| Compound | System | Functional | Remark | Result |
|---|---|---|---|---|
| reactant complex (RC) of the protolysis Ti(OH)2I2(g) + H2O(g) → Ti(OH)3I(g) + HI(g) | singlet state | ωB97X-D3(BJ) | - | length of the Ti–I bond that is cleaved in the reaction 2.63 Å; Mayer bond order (MBO) of the Ti–I bond cleaved during the reaction 0.96; length of the H–O bond that is cleaved in the reaction 0.97 Å; Mayer bond order (MBO) of the H–O bond cleaved during the reaction 0.94; Ti-O internuclear distance for the bond formed in going from reactants to products 2.24 Å; MBO of the Ti–O bond that forms in the reaction 0.38 |
| HfO2 on (001)-oriented Si | O atom (bonded to 1 Si at 1.63 Å and 1 Hf at 1.98 Å with an angle of 148°; 3.2 Å from the defect's centre; 0.9 Å into the amorphous HfO2 from the interface) at a Si dangling bond (backed by three Si) (charge -1; 0.3 Å into the Si from the interface) in a stack | PBEsol ΔSCF on HSE06 geometries | atoms' shifts narrowly missed their lab check; one small model of the interface | O 1s chemical shift from the average binding energy in the bulk-like region of the amorphous HfO2 in the absence of the defect -0.44 eV; O 1s ΔBE (initial-state part, ref. mean BE inside a-HfO2 without the defect) -0.32 eV; ΔBE(O 1s), final-state component, w.r.t. avg. BE inside defect-free a-HfO2 -0.12 eV |
| α-cristobalite SiO2(101) surface with 4.9 single silanol groups per nm² | band of the antisymmetric Si-Cl stretch of Cl bonded to Si (mixed with the skeletal bend at Si bonded to C, two Cl and O; one mode per cell) at the reacting site after the step O-H* + Si(nPr)Cl3 → O-Si(nPr)Cl2* + HCl, A_cell = 1.6 nm² | rev-vdW-DF2 | not checked against measurements; the product may have lower forms | IR intensity per cell with the field normal to the surface 4.3 km/mol |
| a Si dangling bond (backed by two Si and one O) with added H near the interface of SiO2 on Si0.75Ge0.25(001) strained to Si | 0.8 Å into the Si0.75Ge0.25 from interface 2 | HSE06 | one site in one model | total spin moment in charge state 0 0.00 μ_B |
| Sc-doped tetragonal (P42/nmc) HfO2 with Sc on 6.25% of cation sites and compensating vacancies on 1.56% of O sites | epitaxial constraint: polar phase (111), biaxial strain -2%, orientation of lowest energy for this phase, 1 SQS, Hf30Sc2O63 | LDA | the same calculation in r2SCAN+rVV10 missed its lab check; the tetragonal cell is distorted, and is tetragonal only on average | relative energy with respect to the ferroelectric Pca2_1 film 15.9 meV per formula unit |
| superlattice of alternating rutile TiO2 and GeO2 layers in the (101) orientation | layers alternately 3 and 1 cation planes thick, unstressed cell, SG P21/c | r2SCAN+rVV10 | not checked against measurements | O character of the VBM 0.99; proportion of the conduction band edge derived from titanium states 0.96 |
| In2O3(111) (bixbyite, Ia-3, clean surface) | etch step F2(g) → F (on 1 In and 1 O) + F (on 2 In), with the surface's In-O parted (F2 breaking its F-F bond), 1.78 nm² slab model | r2SCAN+rVV10 | not checked against measurements | binding energy of the reactant to the surface (negative if bound) -0.46 eV; energy of reaction (infinitely separated reactants to product) -2.99 eV; energy of the same dissociation from the separated reactants to its lowest product found, which may be bonded otherwise than in the equation -3.16 eV |
| amorphous indium gallium zinc oxide (In:Ga:Zn = 1:1:2 in atomic ratio) with interstitial hydrogen | sample #6, 162 atoms | HSE06 (relaxed in HSE06) + transition-state theory with r2SCAN prefactors | a learned potential made the glass; the activation energy is too high, to judge by measurements | activation energy of the defect's diffusivity at charge +1, 100 to 400 °C 1.10 eV; log₁₀(D₀ / cm² s⁻¹) for charge state +1, 100–400 °C -1.8 |
| fluorinated wurtzite ZnO(10-10) (F coverage 11.9 nm⁻²) | I atom (in H2ISi; bonded to Si) of reacted SiH2I2 (split into FH2ISi (with F from the slab, with no bond to the surface) and I (on Zn)), at a coverage of 0.75/nm² | r2SCAN ΔSCF on r2SCAN+rVV10 geometries | its lab check passed, but had no case like this; the surface is metastable, as it has a lower form; other products may be lower | EB(I 3d5/2) (adsorbate-free surface E_vac = 0, calibrated to one experimental line) 626.31 eV |
| dissociation of adsorbed HCOOH into adsorbed HCOO and H on CO-precovered Ru(10-15) (8.9 CO per nm²) | lateral cell area: 1.35 nm² | harmonic transition-state theory on r2SCAN+rVV10//rev-vdW-DF2 | the same calculation in rev-vdW-DF2 missed its lab check on clean surfaces' barriers; the search may have missed a lower arrangement of the layer | log₁₀(k_−1/s⁻¹), reverse step, per site with θ = 1 for each reacting adsorbate, T = 300 °C 4.1 |
| amorphous In-Zn oxide (In:Zn = 5:1) | In atom (with a share of the trapped electrons; neighbours O at 2.16, 2.20, 2.21 and 2.22 Å; nearest metal In at 2.88 Å; 1.73 Å from the defect) at an O vacancy (charge 0; the missing O was bonded to 3 In; nearest metals In at 1.6 Å, In at 1.7 Å, In at 2.0 Å and In at 3.8 Å) | r2SCAN | not checked against measurements; a learned potential made the glass; with the core hole its sign may differ | ΔEB(In 1s, initial state) with respect to the pristine-film In average 0.93 eV; initial-state ΔBE(In 1s) vs. the same atom without the defect 0.62 eV |
| bare Co(0001) | surface Co atom (bonded to 9 Co, and to Cl and Zr of the adsorbate; 0.1 Å above the adsorbate-free surface's top heavy atom; one of 2 alike) beside intact adsorbed ZrCl4, coverage 1.19 per nm² | r2SCAN ΔSCF on r2SCAN+rVV10 geometries | its lab check passed, but had no case like this; its calibration, in a metal, may not carry over; about the mean of a spin-split line | Co 2p3/2 core-level binding energy relative to EF (calibrated against one experimental peak) 778.30 eV |